DFT results

compound	symmetry	case	functional	remark	magnetic moment [Bohr magnetons per atom]	measured
L12 MnNi3	Pm-3m	+0.8% biaxial strain in the (001) plane	HSE06	-	1.47	unstrained MnNi3 (Cu3Au(L1_2) type, ordered, Pm-3m): saturation moment per atom 1.1 μB (extrapolated to 0 K, highest reported value)
rhombohedral CaCoCu2	R3m	-	PBEsol	-	0.24	-
tetragonal Cu3MoTi4	P4/mmm	-	r²SCAN	-	0.28	-
CoNiAgIr	Pmm2	-	PBEsol	-	0.65	-
Ba2V2Se2OF2	I4/mmm	-	GAM	not the ground state	0.67	-
CoPdAgIn	Pmmm	+3% shear strain between [001] and [010]	vdW-DF-C09	doubtful: it relaxed to a cell whose proportions differ from the given one's by over 8%	0.25	-
cubic CoFeGaV	F-43m	ε_biax = -0.8% in the (001) plane	LDA	-	0.21	-
cubic triiron aluminide (Fe3Al)	Fm-3m	ε_biax = +1.2% in the (111) plane	HSE06	-	2.07	unstrained Fe3Al (Fm-3m): saturation moment per atom 1.3 μB
Fe3GaSi2	P6/mmm	+1.6% biaxial strain in the (0001) plane, other dimensions held	LDA	-	0.00	-
orthorhombic manganese telluride (MnTe)	Cmc21	+2.4% (100) biaxial strain, out-of-plane dimension fixed	DD-RSH-CAM	-	0.00	-
trigonal BaBi2Mn2	P-3m1	-	SCAN	not the ground state	1.98	-
hexagonal cobalt(II) telluride (CoTe)	P63/mmc	cell parameters taken from CrTe	MS-PBEl	-	0.68	-
trigonal S4Se2V3	P3m1	cell parameters taken from Sn3S4Se2	PBEsol+SOC	-	0.37	-
orthorhombic FeO3Sr2	Immm	-	optB86b-vdW	-	0.43	-
Sc2CoAg	P4/mmm	-	SOGGA	doubtful	0.09	-
rhombohedral FeLa2MnO6	R-3	-	LDA	-	0.70	-
rhombohedral F6FeNi	R-3	-	rMS-RPBEl	-	0.25	-
CdRhF6	R-3	-	HSE06	-	0.12	-
hexagonal tricobalt nitride (Co3N)	P-6m2	-	LDA	-	0.84	-
Fe6AlGe	P4/mmm	-	r²SCAN	-	1.85	-
cubic AlCoNbNi	F-43m	-	r²SCAN	-	0.41	-
rhombohedral CoLa2NiO6	R-3	shear strain of +2.4% between the [11-20] and [1-100] directions	r²SCAN	-	0.30	-
tetragonal GaNi2Pd	P4/mmm	ε_biax = -0.8% in the (110) plane	HSEsol	-	0.28	-
tetragonal CaCrMnP2	I-4m2	-	HSE06	doubtful: it relaxed to a cell whose proportions differ from the given one's by over 8%	1.21	-